Computed values

Within r2SCAN on r2SCAN+rVV10 geometries, a surface N atom (bonded to 2 H and 2 Si; donating 2 H bonds to N; 1.4 Å below the adsorbate-free surface's top heavy atom) beside intact adsorbed GeCl4 on (0001)-oriented β-Si3N4 with surface concentrations of 6.0 × 10¹⁴ NH2/cm² and 6.0 × 10¹⁴ NH/cm² (coverage 0.67 per nm²) (remark: a bond of the surface opens) is found to have a Bader charge on N in the ground state of -1.85 e and a Bader atomic charge q(N) in the core-hole final state, hole charge counted of -1.56 e.